Calculated properties

Formula	Space group	System	Theory	Remark	Result
Mn2Fe(001) slab	C2/c, #15	t_film = 5.9 Å	PBEsol	doubtful	density of states within about 0.2 eV of the Fermi level 1.828 states/eV per atom
TaNi6Cu5	P2/m, #10	-	r2SCAN	-	volume 11 Å³ per atom